Computed values

Formula; Case; Theory; Remark; Result
amorphous SiO2 with 4.1 F/nm²; ligand transfer F* + HCOOH → HCOO* + HF, which hands HCOO to a top Si atom (originally bonded to 3 O and 1 F), cell area 1.45 nm²; r2SCAN+rVV10; "one patch of a glass that a learned potential made; the surface is metastable, as it has a lower form"; "zero-point energy contribution to the activation energy from the adsorbed state -0.06 eV; zero-point contribution to the energy of the transition state above the separated reactants -0.02 eV; ZPE correction to E_ads before reaction 0.04 eV; zero-point vibrational energy correction to the overall reaction energy, separated reactants to separated products -0.08 eV"
Cl-Si(100) surface (2×1, 1 Cl on each dimer atom); "etch step (*Si)2(*SiCl)SnCl + Cl2(g) → (*Si)2SnCl2 + *SiCl2 (Cl2 breaking the Sn-Si dimer bond; Sn in place of the reacting Si atom), in-plane cell area of 1.18 nm²"; r2SCAN+rVV10; "a state is metallic, and so sensitive to the k-mesh; its electronic state is in doubt"; "zero-point contribution to the activation barrier measured from the adsorbed reactant -0.02 eV; zero-point energy difference, transition state minus isolated reactants 0.00 eV"